Relaxed structures from a DFT study of Bi on Si's site at the Frank partial of vacancy type in Si (Fd-3m)

They can include metastable forms and reference structures, such as a clean host or a free molecule. Learned potentials proposed many of the starting structures, and made any amorphous part.

The defect in the dipole's cell (BiSi615, charge +1), relaxed in r2SCAN:
616
Lattice="21.269 -20.057 -2.2998 19.0102 20.057 1.6686 0 0 15.3992" pbc="T T T"
Si 31.87 -7.051 -0.558
Si 34.047 -6.048 -0.589
Si 34.064 -3.654 -0.617
Si 29.593 -3.136 -0.608
Si 36.297 -2.788 -0.623
Si 23.004 -13.383 -0.362
Si 23.031 -11.031 -0.366
Si 29.719 -10.592 -0.447
Si 25.26 -10.16 -0.396
Si 25.289 -7.801 -0.396
Si 20.731 -7.303 -0.359
Si 27.484 -6.799 -0.437
Si 20.718 -4.997 -0.354
Si 27.514 -4.421 -0.432
Si 22.918 -4.222 -0.367
Si 18.583 -1.136 -0.367
Si 18.45 -17.276 -0.338
Si 20.722 -16.522 -0.347
Si 20.748 -14.172 -0.341
Si 16.193 -13.323 -0.302
Si 16.201 -10.961 -0.294
Si 18.482 -10.344 -0.329
Si 18.493 -8.026 -0.337
Si 14.017 -6.885 -0.294
Si 14.032 -4.551 -0.329
Si 16.337 -4.172 -0.344
Si 22.704 -1.944 -0.311
Si 24.806 -1.119 -0.269
Si 11.762 -9.718 -0.195
Si 11.728 -7.33 -0.164
Si 26.97 1.517 -0.236
Si 7.362 -6.055 -0.084
Si 24.735 1.146 -0.15
Si 7.395 -3.636 -0.043
Si 9.663 -2.887 -0.048
Si 2.828 -0.38 0.043
Si 7.315 0.44 0.13
Si 9.549 -0.348 0.24
Si 30.816 0.355 1.083
Si 33.036 -0.432 1.182
Si 30.754 -3.889 1.314
Si 32.937 -2.868 1.307
Si 13.17 -1.369 1.276
Si 39.716 -0.378 1.304
Si 37.472 0.397 1.28
Si 30.729 -6.321 1.369
Si 15.447 -1.139 1.433
Si 30.637 2.904 1.377
Si 32.904 3.656 1.366
Si 32.928 6.075 1.407
Si 26.375 -13.253 1.537
Si 26.401 -10.877 1.525
Si 28.581 -9.877 1.484
Si 28.62 -7.486 1.478
Si 24.111 -7.161 1.538
Si 26.297 -3.938 1.522
Si 15.421 1.127 1.531
Si 28.558 7.349 1.488
Si 28.524 9.738 1.518
Si 21.871 -17.285 1.576
Si 24.128 -16.487 1.569
Si 17.325 -14.125 1.615
Si 24.148 -14.124 1.561
Si 19.602 -13.425 1.589
Si 19.623 -11.088 1.591
Si 21.876 -10.324 1.564
Si 15.111 -10.098 1.639
Si 21.886 -7.994 1.563
Si 15.105 -7.753 1.626
Si 17.395 -7.244 1.592
Si 17.413 -4.947 1.582
Si 24.096 -4.84 1.553
Si 19.631 -4.228 1.576
Si 12.964 -3.658 1.594
Si 19.595 -1.921 1.568
Si 21.738 -1.149 1.629
Si 17.527 1.95 1.605
Si 26.266 6.913 1.616
Si 21.802 10.36 1.65
Si 24.082 10.982 1.615
Si 24.097 13.343 1.624
Si 12.838 -10.648 1.712
Si 25.847 -1.707 1.699
Si 21.691 1.151 1.686
Si 17.353 4.229 1.679
Si 23.935 4.198 1.661
Si 12.773 4.424 1.739
Si 26.238 4.579 1.654
Si 19.553 5.008 1.67
Si 19.546 7.314 1.676
Si 14.992 7.809 1.714
Si 21.784 8.041 1.655
Si 15.027 10.169 1.715
Si 17.254 11.044 1.686
Si 17.287 13.396 1.682
Si 19.541 14.188 1.662
Si 19.572 16.538 1.668
Si 21.844 17.293 1.661
Si 8.415 -7 1.824
Si 10.659 -6.372 1.787
Si 10.661 -3.953 1.835
Si 23.832 1.929 1.794
Si 12.803 6.802 1.754
Si 10.57 10.601 1.767
Si 3.982 -3.551 1.91
Si 6.252 -2.802 1.899
Si 4.001 2.802 1.944
Si 10.693 3.148 1.932
Si 6.235 3.663 1.934
Si 6.245 6.058 1.909
Si 8.422 7.059 1.877
Si 6.2 -0.389 2.029
Bi 27.723 0.139 1.951
Si 3.965 0.409 1.979
Si 10.564 0.682 2.221
Si 29.995 -0.744 3.03
Si 12.599 -0.12 3.144
Si 34.064 -3.654 3.239
Si 36.297 -2.788 3.229
Si 36.341 -0.394 3.197
Si 34.109 0.406 3.152
Si 31.87 -7.051 3.294
Si 34.047 -6.048 3.263
Si 29.628 -3.18 3.254
Si 34.044 2.82 3.276
Si 36.313 3.569 3.263
Si 29.635 3.969 3.343
Si 31.875 7.02 3.35
Si 29.719 -10.593 3.402
Si 27.486 -6.796 3.418
Si 27.513 -4.415 3.437
Si 16.442 -1.903 3.379
Si 29.63 6.393 3.388
Si 18.451 -17.276 3.513
Si 20.723 -16.522 3.504
Si 20.748 -14.172 3.51
Si 23.004 -13.383 3.489
Si 16.194 -13.321 3.549
Si 23.031 -11.031 3.485
Si 18.483 -10.343 3.521
Si 25.261 -10.159 3.456
Si 18.494 -8.024 3.514
Si 25.291 -7.799 3.456
Si 20.733 -7.301 3.494
Si 20.721 -4.994 3.499
Si 14.032 -4.551 3.52
Si 16.337 -4.172 3.506
Si 22.921 -4.217 3.493
Si 18.582 -1.136 3.483
Si 18.529 1.163 3.533
Si 14.214 1.584 3.451
Si 25.173 7.778 3.546
Si 25.173 10.121 3.532
Si 27.447 10.668 3.461
Si 16.202 -10.96 3.556
Si 14.017 -6.885 3.556
Si 22.711 -1.939 3.574
Si 20.67 1.938 3.597
Si 27.324 3.726 3.593
Si 13.971 3.87 3.639
Si 20.645 4.244 3.591
Si 16.159 4.822 3.614
Si 22.861 4.966 3.589
Si 16.158 7.149 3.631
Si 22.885 7.264 3.578
Si 18.384 7.997 3.606
Si 18.405 10.329 3.606
Si 13.886 10.888 3.645
Si 20.658 11.1 3.58
Si 13.917 13.264 3.634
Si 20.687 13.439 3.582
Si 16.143 14.138 3.61
Si 22.963 14.142 3.557
Si 16.168 16.501 3.603
Si 18.424 17.301 3.596
Si 11.762 -9.718 3.655
Si 11.729 -7.33 3.686
Si 24.816 -1.115 3.671
Si 24.809 1.152 3.749
Si 11.668 7.496 3.691
Si 11.707 9.886 3.686
Si 7.361 -6.055 3.765
Si 7.395 -3.636 3.806
Si 9.663 -2.887 3.802
Si 9.563 6.326 3.8
Si 2.828 -0.38 3.892
Si 0.583 0.395 3.869
Si 7.369 2.877 3.862
Si 9.549 3.895 3.85
Si 7.314 0.44 3.979
Si 9.547 -0.348 4.089
Si 27.054 1.481 4.075
Si 30.806 0.382 5.005
Si 13.171 -1.369 5.125
Si 33.02 -0.433 5.065
Si 37.474 0.397 5.134
Si 30.732 -6.332 5.227
Si 30.76 -3.905 5.191
Si 32.935 -2.871 5.165
Si 39.718 -0.379 5.155
Si 30.639 2.919 5.233
Si 32.907 3.66 5.219
Si 28.582 -9.879 5.334
Si 28.62 -7.49 5.331
Si 15.448 -1.138 5.283
Si 32.93 6.078 5.259
Si 28.555 7.351 5.338
Si 21.871 -17.286 5.426
Si 24.128 -16.487 5.419
Si 24.148 -14.124 5.411
Si 19.604 -13.422 5.439
Si 26.375 -13.254 5.387
Si 19.627 -11.083 5.441
Si 26.402 -10.878 5.375
Si 21.881 -10.315 5.414
Si 21.896 -7.983 5.413
Si 17.393 -7.246 5.442
Si 24.124 -7.139 5.388
Si 17.411 -4.949 5.432
Si 24.118 -4.812 5.405
Si 19.627 -4.23 5.427
Si 26.309 -3.865 5.384
Si 12.964 -3.658 5.443
Si 19.579 -1.925 5.423
Si 15.421 1.127 5.381
Si 28.524 9.739 5.368
Si 17.327 -14.123 5.465
Si 15.11 -10.098 5.489
Si 15.104 -7.754 5.476
Si 21.716 -1.148 5.493
Si 21.666 1.152 5.537
Si 17.528 1.951 5.455
Si 17.353 4.23 5.529
Si 23.94 4.19 5.512
Si 26.241 4.595 5.514
Si 19.552 5.008 5.52
Si 26.261 6.924 5.471
Si 19.545 7.315 5.526
Si 21.784 8.042 5.506
Si 21.801 10.36 5.499
Si 17.254 11.045 5.535
Si 24.082 10.982 5.465
Si 24.097 13.343 5.474
Si 17.286 13.396 5.532
Si 19.541 14.188 5.512
Si 19.572 16.538 5.518
Si 21.844 17.294 5.51
Si 12.837 -10.649 5.562
Si 10.658 -6.372 5.636
Si 26.068 -1.58 5.571
Si 23.804 1.92 5.646
Si 12.772 4.425 5.588
Si 12.803 6.802 5.603
Si 14.992 7.81 5.563
Si 15.026 10.169 5.564
Si 10.57 10.601 5.617
Si 8.415 -6.999 5.673
Si 10.661 -3.953 5.685
Si 6.252 -2.802 5.748
Si 8.423 7.059 5.727
Si 3.982 -3.55 5.76
Si 3.965 0.409 5.829
Si 4.001 2.802 5.793
Si 10.692 3.148 5.781
Si 6.235 3.663 5.784
Si 6.245 6.058 5.759
Si 6.2 -0.389 5.879
Si 27.69 0.11 5.926
Si 10.562 0.682 6.069
Si 29.74 -0.674 6.823
Si 12.597 -0.12 6.992
Si 34.118 0.406 7.012
Si 34.048 -6.049 7.114
Si 34.065 -3.655 7.094
Si 29.6 -3.145 7.095
Si 36.297 -2.789 7.082
Si 36.346 -0.396 7.052
Si 34.046 2.82 7.128
Si 36.314 3.571 7.114
Si 31.872 -7.056 7.151
Si 16.436 -1.904 7.231
Si 29.626 3.974 7.195
Si 29.627 6.394 7.238
Si 31.872 7.02 7.2
Si 23.004 -13.382 7.339
Si 23.032 -11.03 7.334
Si 29.72 -10.594 7.254
Si 25.261 -10.157 7.305
Si 25.292 -7.798 7.305
Si 20.735 -7.3 7.343
Si 27.484 -6.794 7.267
Si 20.722 -4.994 7.347
Si 27.515 -4.416 7.282
Si 22.923 -4.217 7.339
Si 18.575 -1.136 7.338
Si 14.21 1.584 7.299
Si 27.447 10.669 7.311
Si 18.451 -17.276 7.364
Si 20.723 -16.521 7.354
Si 20.749 -14.171 7.359
Si 16.191 -13.323 7.398
Si 16.201 -10.961 7.406
Si 18.483 -10.343 7.371
Si 18.495 -8.025 7.363
Si 14.016 -6.885 7.406
Si 14.03 -4.551 7.37
Si 16.335 -4.173 7.356
Si 22.741 -1.938 7.408
Si 18.524 1.164 7.386
Si 27.321 3.677 7.426
Si 20.644 4.245 7.442
Si 22.862 4.964 7.437
Si 22.885 7.263 7.427
Si 25.171 7.783 7.399
Si 25.172 10.125 7.384
Si 20.658 11.101 7.429
Si 20.686 13.439 7.432
Si 22.962 14.144 7.406
Si 18.424 17.301 7.447
Si 11.761 -9.718 7.504
Si 11.728 -7.33 7.536
Si 24.848 -1.112 7.482
Si 20.663 1.94 7.452
Si 13.97 3.87 7.488
Si 16.157 4.823 7.463
Si 16.157 7.15 7.48
Si 11.668 7.496 7.541
Si 18.383 7.998 7.454
Si 11.707 9.886 7.537
Si 18.404 10.33 7.455
Si 13.886 10.887 7.496
Si 13.917 13.264 7.485
Si 16.143 14.137 7.461
Si 16.168 16.5 7.455
Si 7.361 -6.054 7.615
Si 24.821 1.153 7.58
Si 7.395 -3.636 7.656
Si 9.663 -2.886 7.652
Si 2.829 -0.38 7.743
Si 0.584 0.394 7.72
Si 7.369 2.877 7.712
Si 9.549 3.895 7.7
Si 9.563 6.327 7.65
Si 7.315 0.44 7.829
Si 27.098 1.39 7.76
Si 9.549 -0.347 7.939
Si 30.748 0.366 8.796
Si 32.982 -0.428 8.898
Si 30.744 -3.888 9.027
Si 32.924 -2.866 9.011
Si 13.164 -1.368 8.976
Si 39.72 -0.379 9.007
Si 37.476 0.397 8.987
Si 30.727 -6.319 9.073
Si 15.44 -1.138 9.132
Si 30.628 2.906 9.075
Si 32.898 3.655 9.068
Si 32.927 6.074 9.108
Si 26.376 -13.253 9.236
Si 26.402 -10.877 9.224
Si 28.582 -9.877 9.184
Si 28.62 -7.487 9.179
Si 24.124 -7.138 9.237
Si 26.31 -3.861 9.227
Si 15.412 1.127 9.229
Si 28.555 7.351 9.187
Si 28.523 9.739 9.218
Si 21.872 -17.285 9.276
Si 24.129 -16.486 9.268
Si 17.326 -14.124 9.314
Si 24.148 -14.124 9.26
Si 19.603 -13.422 9.289
Si 19.626 -11.084 9.29
Si 21.88 -10.315 9.264
Si 15.11 -10.098 9.338
Si 21.897 -7.983 9.262
Si 15.105 -7.754 9.325
Si 17.394 -7.245 9.291
Si 17.412 -4.948 9.281
Si 24.12 -4.811 9.252
Si 19.629 -4.229 9.275
Si 12.962 -3.658 9.293
Si 19.595 -1.923 9.266
Si 21.736 -1.15 9.327
Si 17.516 1.953 9.302
Si 26.246 4.573 9.344
Si 26.265 6.908 9.311
Si 21.801 10.361 9.348
Si 24.08 10.988 9.314
Si 24.096 13.347 9.323
Si 12.837 -10.649 9.411
Si 26.063 -1.574 9.407
Si 21.682 1.15 9.379
Si 17.35 4.232 9.378
Si 23.941 4.188 9.36
Si 12.772 4.424 9.438
Si 19.55 5.011 9.368
Si 19.543 7.317 9.375
Si 14.992 7.809 9.414
Si 21.782 8.043 9.354
Si 15.027 10.169 9.415
Si 17.254 11.044 9.386
Si 17.287 13.396 9.383
Si 19.541 14.188 9.362
Si 19.572 16.538 9.369
Si 21.844 17.293 9.361
Si 8.415 -7 9.523
Si 10.658 -6.372 9.486
Si 10.66 -3.953 9.535
Si 23.822 1.919 9.48
Si 12.803 6.802 9.454
Si 10.572 10.598 9.47
Si 3.983 -3.551 9.61
Si 6.252 -2.803 9.598
Si 4.002 2.802 9.643
Si 10.693 3.148 9.632
Si 6.236 3.663 9.634
Si 6.246 6.057 9.609
Si 8.423 7.058 9.577
Si 6.202 -0.389 9.728
Si 27.686 0.124 9.715
Si 3.967 0.409 9.679
Si 10.563 0.683 9.921
Si 29.723 -0.669 10.653
Si 12.598 -0.12 10.845
Si 34.096 0.404 10.846
Si 34.059 -3.652 10.939
Si 29.594 -3.138 10.941
Si 36.293 -2.788 10.929
Si 36.332 -0.394 10.895
Si 31.868 -7.049 10.996
Si 34.045 -6.047 10.962
Si 34.041 2.819 10.974
Si 36.311 3.569 10.962
Si 29.626 3.974 11.037
Si 31.872 7.02 11.048
Si 29.72 -10.594 11.102
Si 27.483 -6.793 11.115
Si 27.512 -4.414 11.126
Si 16.435 -1.904 11.075
Si 29.628 6.394 11.086
Si 18.451 -17.276 11.211
Si 20.723 -16.521 11.203
Si 20.749 -14.171 11.208
Si 23.004 -13.382 11.188
Si 16.191 -13.323 11.247
Si 23.032 -11.03 11.183
Si 18.483 -10.343 11.22
Si 25.261 -10.157 11.154
Si 18.495 -8.025 11.213
Si 25.292 -7.798 11.154
Si 20.734 -7.3 11.191
Si 20.721 -4.994 11.195
Si 14.03 -4.551 11.219
Si 16.334 -4.173 11.204
Si 22.922 -4.218 11.184
Si 18.574 -1.136 11.175
Si 18.517 1.163 11.227
Si 14.213 1.583 11.154
Si 25.169 7.786 11.232
Si 25.171 10.127 11.228
Si 27.447 10.669 11.16
Si 16.201 -10.961 11.255
Si 14.016 -6.885 11.255
Si 22.74 -1.94 11.254
Si 24.847 -1.116 11.321
Si 20.653 1.941 11.282
Si 27.321 3.68 11.266
Si 13.97 3.87 11.339
Si 20.642 4.246 11.288
Si 16.158 4.822 11.314
Si 22.86 4.966 11.281
Si 16.158 7.149 11.331
Si 22.884 7.264 11.274
Si 18.384 7.997 11.306
Si 18.405 10.329 11.306
Si 13.887 10.887 11.346
Si 20.658 11.1 11.279
Si 13.917 13.263 11.336
Si 20.687 13.439 11.282
Si 16.144 14.137 11.311
Si 22.963 14.143 11.258
Si 16.169 16.5 11.306
Si 18.425 17.301 11.297
Si 11.762 -9.718 11.354
Si 11.728 -7.33 11.385
Si 24.822 1.148 11.42
Si 11.669 7.495 11.392
Si 11.708 9.884 11.388
Si 7.362 -6.055 11.465
Si 7.395 -3.636 11.506
Si 9.663 -2.887 11.502
Si 9.563 6.325 11.501
Si 2.832 -0.38 11.592
Si 0.589 0.395 11.568
Si 27.1 1.389 11.557
Si 7.37 2.876 11.562
Si 9.55 3.895 11.55
Si 7.315 0.44 11.679
Si 9.548 -0.348 11.79
Si 30.748 0.364 12.633
Si 32.982 -0.429 12.743
Si 13.171 -1.369 12.827
Si 37.478 0.397 12.825
Si 30.725 -6.317 12.921
Si 30.74 -3.884 12.872
Si 32.922 -2.866 12.86
Si 39.721 -0.379 12.851
Si 30.628 2.906 12.917
Si 32.897 3.655 12.915
Si 28.582 -9.879 13.032
Si 28.62 -7.489 13.025
Si 15.449 -1.138 12.983
Si 32.927 6.074 12.956
Si 28.556 7.35 13.035
Si 21.871 -17.286 13.125
Si 24.128 -16.487 13.118
Si 24.148 -14.124 13.11
Si 19.603 -13.422 13.138
Si 26.375 -13.254 13.086
Si 19.626 -11.084 13.14
Si 26.402 -10.878 13.073
Si 21.88 -10.316 13.113
Si 21.895 -7.984 13.111
Si 17.393 -7.246 13.14
Si 24.123 -7.14 13.086
Si 17.41 -4.949 13.13
Si 24.115 -4.813 13.099
Si 19.626 -4.231 13.123
Si 26.306 -3.866 13.073
Si 12.964 -3.658 13.144
Si 19.577 -1.926 13.109
Si 15.423 1.127 13.082
Si 26.259 6.932 13.149
Si 28.525 9.739 13.068
Si 17.326 -14.123 13.163
Si 15.111 -10.098 13.188
Si 15.104 -7.754 13.175
Si 26.064 -1.578 13.243
Si 21.713 -1.151 13.161
Si 21.65 1.149 13.214
Si 17.53 1.95 13.157
Si 17.353 4.229 13.228
Si 23.936 4.193 13.208
Si 26.235 4.606 13.164
Si 19.552 5.008 13.218
Si 19.546 7.314 13.226
Si 21.784 8.042 13.204
Si 21.801 10.36 13.199
Si 17.255 11.043 13.236
Si 24.082 10.981 13.165
Si 24.097 13.343 13.174
Si 17.288 13.395 13.233
Si 19.542 14.187 13.212
Si 19.574 16.537 13.218
Si 21.845 17.293 13.21
Si 12.837 -10.648 13.261
Si 10.658 -6.372 13.336
Si 23.783 1.923 13.295
Si 12.773 4.424 13.289
Si 12.803 6.801 13.304
Si 14.992 7.809 13.264
Si 15.027 10.168 13.265
Si 10.57 10.602 13.318
Si 8.415 -7 13.373
Si 10.661 -3.953 13.385
Si 6.252 -2.803 13.449
Si 8.423 7.058 13.426
Si 3.983 -3.551 13.46
Si 27.704 0.112 13.502
Si 3.966 0.409 13.53
Si 4.002 2.802 13.493
Si 10.693 3.148 13.482
Si 6.235 3.663 13.484
Si 6.246 6.057 13.459
Si 6.201 -0.389 13.579
Si 10.564 0.682 13.771
Si 29.732 -0.664 14.506
Si 36.347 -0.395 14.736
Si 12.599 -0.12 14.694
Si 34.12 0.408 14.677
Si 34.044 2.821 14.821
Si 36.313 3.57 14.811
Si 16.442 -1.903 14.929
Si 29.638 3.97 14.888
Si 29.632 6.394 14.937
Si 31.875 7.021 14.898
Si 14.214 1.583 15.001
Si 27.448 10.668 15.01
Si 18.534 1.163 15.087
Si 20.676 1.937 15.149
Si 27.319 3.776 15.096
Si 20.644 4.243 15.14
Si 22.86 4.966 15.132
Si 22.885 7.264 15.126
Si 25.174 7.776 15.093
Si 25.173 10.12 15.082
Si 20.659 11.1 15.129
Si 20.687 13.438 15.132
Si 22.963 14.142 15.107
Si 18.425 17.301 15.145
Si 13.971 3.869 15.189
Si 16.159 4.822 15.164
Si 16.159 7.149 15.181
Si 11.668 7.496 15.241
Si 18.385 7.997 15.155
Si 11.707 9.885 15.236
Si 18.406 10.329 15.156
Si 13.886 10.887 15.195
Si 13.917 13.264 15.183
Si 16.143 14.137 15.16
Si 16.169 16.5 15.152
Si 0.583 0.395 15.418
Si 7.369 2.877 15.412
Si 9.549 3.895 15.4
Si 9.563 6.326 15.35
